First-principles data

- Sr₂CaGaN₃ (P4/mmm, No. 123), +3.6% [110]/[001] shear strain: HSE06 hybrid DFT calculated lowest direct band-gap energy E_dir 0.405 eV, elastic strain energy 2.193 meV per atom, shear stress 1.058 GPa
- Sc₂InN₃ (Immm, No. 71): HSEsol calculated lowest direct band-gap energy E_dir 2.805 eV
- Ba₆Se₃TeS₂ (C2/m, No. 12), -3% biaxial strain in (001), no Poisson relaxation: B3LYP calculated lowest direct band-gap energy E_dir 2.943 eV
- PbHg₄Se₄Te (I4̄m2, No. 119), in the CdHg₄Se₄Te lattice: HISS calculated lowest direct band-gap energy E_dir 0.854 eV
- InGa₂AlP₄ (P4̄2m, No. 111), +1% biaxial strain in (001), no Poisson relaxation: DD-r²SCANH calculated lowest direct band-gap energy E_dir 2.153 eV
- ZrHfGeS₆ (P3m1, No. 156), in the ZrTiGeS₆ lattice: HSE06 hybrid DFT calculated lowest direct band-gap energy E_dir 1.961 eV
- In2Te5 (I4/m), -4.5% biaxial strain in the (001) plane: HSE06 hybrid DFT calculated lowest direct band-gap energy E_dir 1.393 eV, elastic strain energy 16.92 meV per atom, direction-averaged in-plane stress σ_ip (positive for tension) -2.044 GPa
- ZnSiN₂ (zinc silicon nitride) (R3̄m, No. 166): HSE06 hybrid DFT calculated lowest direct band-gap energy E_dir 4.383 eV, hole effective mass (harmonic mean over directions) 0.631 m_0
- ScAl₂Ga₂N₅ (R3m, No. 160): HSE06 hybrid DFT calculated lowest direct band-gap energy E_dir 3.743 eV
- CaC2-type barium peroxide, +1.5% axial strain in the [001] direction: r²SCAN+D3(BJ)-ATM calculated lowest direct band-gap energy E_dir 2.763 eV
- TlPS₂Se₂ (P1, No. 1), in the InPS₂Se₂ lattice: B1WC calculated lowest direct band-gap energy E_dir 2.091 eV
- hexagonal cadmium selenide, +2% axial strain in the [11̄00] direction: BEEF-vdW calculated lowest direct band-gap energy E_dir 0.492 eV; vs experimental value: unstrained CdSe (hexagonal, P63mc): band gap = 1.7 eV